Computed values

Formula	Symmetry	System	experiment	Functional	Result
indium scandium nitride In2ScN3	P3m1, no. 156	-	-	r²SCAN	density 5.754 g/cm³; mean distance to the nearest neighbour 2.134 Å; lattice constant a 3.550 Å; lattice constant c 16.74 Å; mean distance from the Sc site to its 4 nearest neighbours 2.116 Å
Mn3Fe3Pd2Ni4 intermetallic	P2/m, no. 10	-	-	PBEsol	density 8.894 g/cm³; mean distance to the nearest neighbour 2.493 Å; lattice constant a 7.445 Å; lattice constant b 2.644 Å; lattice constant c 7.879 Å; β of the conventional cell 110.1 °
ScAl3C3	P63/mmc	-	a = 3.355, c = 16.776 Å	r²SCAN	density 3.317 g/cm³; mean distance to the nearest neighbour 2.061 Å; lattice constant a 3.346 Å; lattice constant c 16.72 Å; mean distance from the Al site to its first shell of neighbours 2.016 Å
cobalt gallium arsenide Co5GaAs	P4/mmm, no. 123	-	-	r²SCAN	density 8.579 g/cm³; mean distance to the nearest neighbour 2.388 Å; lattice constant a 3.891 Å; mean distance from the Co site to its first shell of neighbours 2.540 Å
TiMnCoGa intermetallic	F-43m, no. 216	-0.8% (001) biaxial strain	-	PBEsol	density 8.024 g/cm³; mean distance to the nearest neighbour 2.496 Å; shortest distance from Mn to its first shell of neighbours 2.496 Å; longest distance from Mn to its first shell of neighbours 2.496 Å; strain normal to the (001) plane 0.846 %
NbTi3P2	I4mm	-	-	r²SCAN	density 5.557 g/cm³; mean distance to the nearest neighbour 2.548 Å; lattice constant a 3.603 Å; lattice constant c 13.74 Å; mean distance from the Nb site to its 5 nearest neighbours 2.602 Å
ordered EuMg0.25Zn0.75Ge	Imm2, no. 44	-	-	PBEsol	density 7.155 g/cm³; mean distance to the nearest neighbour 2.725 Å; lattice constant a 4.404 Å; lattice constant b 15.43 Å; lattice constant c 7.641 Å; mean distance from the Eu site to its 12 nearest neighbours 3.195 Å
BaFe2N4O14	C2/c, no. 15	-	-	PBEsol	density 3.144 g/cm³; mean distance to the nearest neighbour 1.411 Å; lattice constant a 9.805 Å; lattice constant b 11.48 Å; lattice constant c 9.973 Å; β of the conventional cell 95.29 °
B2 CoAl	Pm-3m	-	density = 6.04 g/cm³, a = 2.85 Å (CsCl type)	PBEsol	density 6.344 g/cm³; mean distance to the nearest neighbour 2.444 Å; lattice constant a 2.823 Å; shortest distance from Co to another atom 2.444 Å
Mn5Ni intermetallic	P-62m, no. 189	-	-	r²SCAN	density 8.907 g/cm³; mean distance to the nearest neighbour 2.425 Å; lattice constant a 4.276 Å; lattice constant c 3.926 Å; mean distance from the Ni site to its 12 nearest neighbours 2.448 Å
Sr2Mn3Bi2O2	I4/mmm	spins alternating (100) planes	-	PBEsol	density 7.534 g/cm³; mean distance to the nearest neighbour 2.481 Å
CoAsS3	C2/m, no. 12	-	-	r2SCAN+rVV10	density 4.179 g/cm³; mean distance to the nearest neighbour 2.273 Å; lattice constant a 5.997 Å; lattice constant b 10.28 Å; lattice constant c 6.220 Å; β of the conventional cell 107.6 °
thallium rhodium fluoride Tl2RhF6	Fm-3m, no. 225	uniaxial strain ∥ [110]: -2%	-	r²SCAN	density 6.712 g/cm³; mean distance to the nearest neighbour 2.147 Å; shortest distance from Rh to its first shell of neighbours 1.902 Å; longest distance from Rh to its first shell of neighbours 1.957 Å; mean transverse strain 2.080 %
Sc4SiPS2	Cccm, no. 66	-	-	PBEsol	density 3.484 g/cm³; mean distance to the nearest neighbour 2.613 Å; lattice constant a 7.424 Å; lattice constant b 10.50 Å; lattice constant c 7.411 Å
NdSH	P4/nmm, no. 129	-	-	PBEsol	density 6.267 g/cm³; mean distance to the nearest neighbour 2.490 Å; lattice constant a 3.920 Å; lattice constant c 6.114 Å; mean distance from the H site to its 12 nearest neighbours 2.632 Å
MgLu2SiO6	R-3, no. 148	-	-	r²SCAN	density 8.206 g/cm³; mean distance to the nearest neighbour 1.891 Å; lattice constant a 5.284 Å; lattice constant c 12.51 Å; mean distance from the Lu site to its 3 nearest neighbours 2.196 Å